DFT results

W5Si3-type Si3V5 / DFT (PBEsol) / formation energy: -0.6 eV atom⁻¹; vs experimental value: formation enthalpy -115 kcal/mol (tetragonal, 298 K)
SeTeZr [No. 186], nanosheet, 1 layer / optB86b-vdW (remark: doubtful: it includes the strain energy of another functional's geometry) / formation energy: -1.0 eV atom⁻¹
Hf3Te2 [I4/mmm], sheet, 1 layer / r²SCAN+D3(BJ) / formation energy: -0.6 eV atom⁻¹
Al3FeTi2 [No. 194] / rMS-RPBEl (remark: doubtful: it includes the strain energy of another functional's geometry) / formation energy: -0.3 eV atom⁻¹
SbTeY2 [No. 123] / PET-OMAD-S (machine-learned potential) / formation energy: -1.3 eV atom⁻¹
K2Na3LiNi2O4 [C222] / r2SCAN meta-GGA / formation energy: -1.2 eV atom⁻¹
O4SiZn2-V [No. 74] / r²SCAN+D3(BJ) / formation energy: -2.2 eV atom⁻¹; vs experimental value: O4SiZn2 (R-3): formation enthalpy -1644 kJ/mol, or -2.434 eV/atom
CoNi2Pd [No. 156] / DFT (PBEsol) / formation energy: 0.1 eV atom⁻¹
Se4V3 [No. 12] / MACE-MPA-0 (machine-learned potential) / formation energy: -0.7 eV atom⁻¹
MoTe8W3 [No. 44] / DFT-LDA (remark: doubtful: it includes the strain energy of another functional's geometry) / formation energy: -0.1 eV atom⁻¹
Bi2O10Se3 [No. 15] / MS1 (remark: doubtful: it includes the strain energy of another functional's geometry) / formation energy: -1.0 eV atom⁻¹
Al3InIr4Rh4Zn4 [No. 111] / DFT (PBEsol) / formation energy: -0.6 eV atom⁻¹
CsO3 [No. 14] / r2SCAN meta-GGA (remark: doubtful: it includes the strain energy of another functional's geometry) / formation energy: -0.6 eV atom⁻¹
Al4AsGaSb4 [No. 160] / vdW-DF3-opt2 (remark: doubtful: it includes the strain energy of another functional's geometry) / formation energy: -0.2 eV atom⁻¹
Ag3Br3Cl2 [No. 8] / r2SCAN meta-GGA / formation energy: -0.5 eV atom⁻¹
CdHgSSe [Cm] / DFT-LDA (remark: doubtful: it includes the strain energy of another functional's geometry) / formation energy: -0.4 eV atom⁻¹